First-principles data

According to PBE+D3(BJ), Al4In4Te2Se3S3 [P3m1] has a ΔH_mix relative to In8Te2Se3S3 (P3m1) and Al8Te2Se3S3 (P3m1) of 22.40 meV/atom and a largest normal-mode wavenumber at the simulation cell's Brillouin-zone center of 383.1 cm⁻¹.